According to RPBE//rev-vdW-DF2, phosphorus adatom layer on the silicon-terminated Mo5Si3(110) surface (1.01 nm² cell) (remark: not checked against measurements; lies above a mixture of thinner and denser layers in rev-vdW-DF2) has an integral formation energy per adsorbate at 9.9 nm⁻², PH3(g)/H2(g) references of -0.30 eV.
At the ωB97M-V//ωB97X-D3(BJ) level, the gas-phase dissociation Cu(NH2)(acac)⁺ → Cu(acac)⁺ + NH2 (acac: acetylacetonato) (remark: not checked against measurements; a ground state's spin is unsure; spin-contaminated) shows a dissociation energy at 0 K of 2.11 eV.
At the r2SCAN+rVV10 level, a gain peak (mostly the symmetric N-H stretch of hydrogen-bonded NH2 bonded to Si) in the infrared difference spectrum (after less before, reacting groups only, field normal to the surface, 20 cm-1 line width) of the step N-H* + Hf(NEtMe)4 → N-Hf(NEtMe)3* + HNEtMe on α-cristobalite SiO2(101) at a coverage of 4.9 NH2 nm⁻² (1.6 nm² cell) (remark: not checked against measurements; one of several forms of this termination; the product may have lower forms) shows a per-cell gain in infrared absorption intensity, given as that of one equally tall line of 63 km/mol.
According to r2SCAN, an interstitial In atom in silicon (Si) (in the lowest form on its migration path) (remark: a rival form or path lies close; this method missed its lab check) has a V_rel (q = +1, EF = VBM) of 20.8 Å^3 and an Ω_rel for q = +1 with EF at the conduction-band minimum of 18.0 Å^3.
According to HSE06 on r2SCAN geometries, an O atom (bonded to 1 In and 3 Zn; 2.74 Å from the defect) at an O vacancy holding two H (charge 0; as two H on metals; the missing O was bonded to 1 In and 3 Zn; nearest metals Zn at 1.9 Å, Zn at 2.1 Å, Zn at 2.2 Å, In at 2.3 Å and Zn at 3.0 Å) in amorphous In-Zn oxide (In:Zn = 1:3) (remark: such values missed their lab check; a learned potential made the glass) has a NQCC C_Q for ¹⁷O of -2.10 MHz.
At the PBE0-D3(BJ)//ωB97X-D3(BJ) level, the gas-phase dissociative ionization e⁻ + HfF3(NMe2) → HfF2(NMe2)⁺ + F + 2 e⁻ (remark: not checked against measurements) shows a thermodynamic energy threshold E_thr at 0 K of 13.55 eV.
According to harmonic transition-state theory on r2SCAN+rVV10//rev-vdW-DF2, the reaction SiCl2* → SiCl* + Cl* on Rh(111) precovered with 7.9 CO per nm² (1.01 nm² cell) (remark: the same calculation in rev-vdW-DF2 missed its lab check on clean surfaces' barriers; any barrier to entering the layer is left out; the slab's lower magnetic state isn't used) has a log10 of the probability of reaction per impinging gas molecule at 300 °C, provided the layer does not block it of 0.0.
According to RPBE//r2SCAN+rVV10, the reaction Al(CH3CN)2* + 3 F* → Al vacancy + AlF3(CH3CN)2(g) at a top Al atom (originally bonded to 3 O and 3 F) on surface-fluorinated α-Al2O3(0001), 15.3 F nm⁻² (1.37 nm² cell) (remark: not checked against measurements; a state may be metastable) has an E_des of the etch product of 0.37 eV.
According to optB88-vdW//rev-vdW-DF2, the elementary step NH2(ads) + O(ads) → NH(ads) + OH(ads) on tetragonal WSi2(112) with Si termination (remark: not checked against measurements; the surface itself rearranges) has a reaction energy with each species adsorbed separately of 0.09 eV.
At the LDA level, oxygen-deficient B-doped rutile TiO2 (2 Ti-site B and 1 O vacancy in 16 f.u.) (lowest arrangement found, stress-free, space group P1, the ideal rutile cell's axes a ≤ b) (remark: not checked against measurements; undoped rutile TiO2 comes out much too soft; includes local shifts around the defects) shows an avg. Ti polar shift ∥ a of 0.015 Å, a polar displacement parallel to b averaged over titanium sites of 0.057 Å and an average polar shift of Ti in the c direction of 0.034 Å.
According to r2SCAN+rVV10, single Sr atom on freestanding 1H-MoS2 monolayer with one S vacancy in the top S layer (where it lands from below) has a net Bader charge of Sr of 1.57 e, a Sr magnetic moment (Hirshfeld) of 0.01 Bohr magnetons, a net spin moment of 2 Bohr magnetons and a shortest Sr-S distance of 2.70 Å.
At the r2SCAN-D4//ωB97X-D3(BJ) level, the dissociation of TaF5(CO) into TaF4(CO) and F in the gas phase (remark: not checked against measurements) shows a bond dissociation energy (BDE) at 0 K of 5.80 eV.
According to LAK on r2SCAN geometries, an In atom (bonded to 5 O; to 4 O without the defect; 2.39 Å from the defect) at interstitial H (charge -1; as a hydroxyl; nearest metals Ga at 2.4 Å, In at 2.4 Å, Zn at 2.4 Å, In at 2.7 Å and Ga at 3.4 Å) in a-InGaZnO4 (cooling rate 3 K/ps) (remark: such values missed their lab check, which had only other elements; a learned potential made the glass; metals trap two of the electrons, and in HSE06 such forms are almost never as stable as charge +1; includes a lasting rearrangement of the glass) has a ¹¹⁵In quadrupole coupling C_Q (eQV_zz/h) of -153 MHz.
According to transition-state theory on r2SCAN+rVV10, one adsorbed Pt atom on the bare (10-10) surface of AlN (remark: this method missed its lab check on barriers) has a jump rate per path along the easiest diffusion direction at 25 °C of 3.9 s⁻¹, a jump rate per path along the easiest diffusion direction at 100 °C of 930 s⁻¹, a jump rate per path along the easiest diffusion direction at 250 °C of 470000 s⁻¹ and a jump rate per path along the easiest diffusion direction at 400 °C of 1.5e+07 s⁻¹.
At the HSE06 (partly with r2SCAN force constants) + T-matrix and Boltzmann transport level, an As substitutional on O in zinc oxide (ZnO) (neutral, 1 unpaired electron, 1e20 defects/cm³, averaged over directions) (remark: the same calculation in r2SCAN missed its lab check; leaves out scattering by the defect's spin or reorientation) shows a κ_lat(200 K) of 34.2 W/(m·K), a κ_lat(400 K) of 19.6 W/(m·K) and a κ_lat(600 K) of 13.7 W/(m·K).
At the r2SCAN+rVV10 with HSE06 band edges level, an interstitial Si atom in 2H-molybdenum diselenide (P6_3/mmc) (remark: a lower state may be missing) shows a highest stable defect charge state of 2 e and a lowest thermodynamically stable charge state of -2 e.
According to ωB97M-V//ωB97X-D3(BJ), the gas-phase dissociation HfMe(OMe)⁺ → HfMe + OCH3⁺ (rearranged) (remark: not checked against measurements) has a dissociation energy at 0 K of 6.01 eV.
At the r2SCAN-D4//ωB97X-D3(BJ) level, the gas-phase protolysis Ir(C2H4)2Cp + HI → Ir(C2H4)2I + CpH (remark: the same calculation in ωB97M-V missed its lab check on transition metals' reaction enthalpies) shows a 298 K reaction enthalpy of 82.9 kJ/mol.
At the RPBE-D3//r2SCAN+rVV10 level, MeOH adsorbed on bare β-Ga2O3(010) (coverage 0.73 per nm², intact) (remark: the surface is metastable, as it has a lower form) shows an energy of adsorption, negative when adsorption is favorable of -1.50 eV.
According to rev-vdW-DF2, Ru(acac)2(CO)2 adsorbed on Al-terminated RuAl(100) (acac: acetylacetonate) (remark: this method missed its lab check on binding energies) has a free energy of adsorption with harmonic vibrational contributions at 200 °C and 10 Pa of -2.33 eV, a free energy of adsorption with harmonic vibrational contributions at 300 °C and 10 Pa of -1.96 eV and a free energy of adsorption with harmonic vibrational contributions at 400 °C and 10 Pa of -1.59 eV.
According to PBEsol on r2SCAN geometries, interstitial N atom at a coherent twin interface on the (10-12) plane of hexagonal ruthenium (Ru) (P6_3/mmc) (remark: not checked against measurements) has an E_seg at the most favorable fault site, negative for attraction to the fault of -1.081 eV.
According to r2SCAN-D4//ωB97X-D3(BJ), the gas-phase electron-impact dissociative ionization GeH2(AsH3) + e⁻ → GeH2⁺ (weakly bound complex) + AsH3 + 2e⁻ (remark: not checked against measurements) has a thermodynamic energy threshold E_thr at 0 K of 9.72 eV.
At the CCSD(T)//ωB97X-D3(BJ) level, the unimolecular gas-phase decomposition of Cu(O2CH) to Cu + O2CH (remark: not checked against measurements) shows a bond dissociation energy (BDE) at 0 K of 3.86 eV.
According to PBEsol on HSE06 geometries, an N dangling bond (backed by two Si) (charge +1; 1.1 Å into the amorphous Si3N4 from the interface; nearest its centre are N at 0.0 Å, N at 1.7 Å and Si at 1.7 Å) in a stack of SiO2 on the Si3N4 substrate in model 2 (remark: atoms' shifts narrowly missed their lab check; one small model of the interface) has an initial-state N 1s core-level shift (CLS) in binding energy due to the defect for a single atom at 3.1 Å from its centre (highest in value of 3 inequivalent sites there) of 1.23 eV, a defect-induced initial-state O 1s core-level shift for one atom 3.6 Å from the defect center of 0.28 eV, a defect-induced initial-state Si 2p core-level shift for one atom 4.0 Å from the defect center of 0.86 eV, a defect-induced initial-state O 1s core-level shift for one atom 4.1 Å from the defect center of 0.31 eV, a defect-induced initial-state N 1s core-level shift for one atom 4.1 Å from the defect center of 0.23 eV and a defect-induced initial-state Si 2p core-level shift for one atom 4.1 Å from the defect center of 0.65 eV.
According to B2GP-PLYP-D3(BJ)//ωB97X-D3(BJ), dissociative electron ionisation of an isolated NH2Cl molecule giving neutral NHCl, H⁺ and 2 outgoing electrons (remark: not checked against measurements) has a thermodynamic energy threshold E_thr at 0 K of 17.38 eV.
At the r2SCAN level, the Σ29 [11-2](423) STGB in FCC Ir shows a radius of the largest interstitial hole, to the nearest nucleus of 2.22 Å.
According to r2SCAN, an additional O atom in a-Ta50C25N25 (in one cell, at the highest saddle of the easiest endless path, with nearby atoms Ta 1.94, Ta 2.16, Ta 2.17 Å away) (remark: a learned potential made the glass) has a net Bader charge of the oxygen atom of -1.24 e, an approximate partial volume of O of 8.1 Å^3 and a max. displacement u_max of the host atoms (reached by N) of 0.96 Å.
At the PBEsol level, tetragonal Hf2Ag (I4/mmm) (r2SCAN structure) shows a ρλ along the a axis at constant λ of 19.8 ×10⁻¹⁶ Ω m², a (ρ₀λ)_c, constant mean free path of 18.9 ×10⁻¹⁶ Ω m² and a ρλ product (constant mean free path, from the direction-averaged conductivity) of 19.5 ×10⁻¹⁶ Ω m².
According to r2SCAN on r2SCAN+rVV10 geometries, a C atom (in C3H7O; bonded to 3 H and C; one of 2 alike) of reacted acetone (turned into C3H7O (with H from the slab, on Si)) on H-terminated Si0.5Ge0.5(100)-(2×1) (one H per dimer atom) (coverage 0.82 per nm²) (remark: one random arrangement of the alloy; other products may be lower) has a Bader atomic charge q(C) in the electronic ground state of 0.01 e, a Q_Bader of C (final state, incl. core-hole charge) of -1.10 e and a Bader electron gain ΔN of the adsorbate in response to core ionization (overestimates the transferred charge) of 0.12.
According to ωB97M-V/SMD//B3LYP-D4 with 12 explicit outer waters, [WO4]²⁻(aq) + C2H5NO2(aq) ⇌ [WO3(C2H4NO2)(OH)]²⁻(aq) (ligand, in any protonation state: glycinate) (remark: not checked against measurements, and ωB97M-V/SMD's mean absolute error on binding constants is 1.8 log units) has a log_10 K (25 °C) of -0.2 and a standard molar Gibbs energy of reaction at 25 °C of 1.4 kJ/mol.
At the r2SCAN with HSE06 band edges level, a Sc substitutional on Mg in orthorhombic ordered Mg0.5Zn0.5O (Pmc2_1) (an ordered alloy, with the pure elements as reservoirs) (remark: not checked against measurements) shows a midgap formation energy of -2.78 eV and an equilibrium charge state for a mid-gap Fermi level of 1 e.
At the HISS level, a Si vacancy near the interface of SiO2 on Si0.75Ge0.25(001) strained to Si (2.0 Å into the Si0.75Ge0.25 from interface 2, at a site bonded to 4 Si, Fermi level at the VBM of Si0.75Ge0.25, against Si) (remark: one site in one model; the defect moves or rebonds away from this site; includes a wider rearrangement of the stack; not converged with the cell's size; not checked against measurements) shows a formation energy for a defect charge of 0 of 2.54 eV, a formation energy for a defect charge of -1 of 4.10 eV and a formation energy for a defect charge of -2 of 5.64 eV.